Simulation summary

compound, system, theory, quadrupole coupling eQVzz/h of ²⁷Al [MHz], net spin on the atom (in its Voronoi cell) [electrons]
corundum (Al2O3), "Ga-Ca pair (Ga_Al–Ca_Al), charge 0, spin 1/2, about C1 symmetry, nucleus: Al with 6 O at 1.84 to 1.95 Å, 1.95 Å from the atom with the most spin", r2SCAN on HSE06 geometries, 3.63, 0.001
wurtzite AlN, "N-B pair (N_i–B_Al), charge 0, spin 1/2, about Cs symmetry, nucleus: Al with 4 N at 1.86 to 1.88 Å, 2.93 Å from the atom with the most spin", DD-PBE0 on HSE06 geometries, 5.56, 0.003